## glassy GeS2, reaction Ge-S + NH3 → Ge-NH2 + H-S of one molecule with one Ge-S bond, encounter complex before reaction at one typical 2.21 Å bond, first shell of attacked Ge: 4 S, of departing S: 2 Ge, angle at S 99°
r2SCAN+rVV10 results
remark: a learned potential made the glass
distance between the attacked Ge and the leaving S: 2.24 Å
Ge–N distance (attacked atom to the molecule's N): 2.28 Å
interatomic distance between the reacting molecule's N and the migrating H: 1.03 Å
r(leaving S···transferred H): 2.96 Å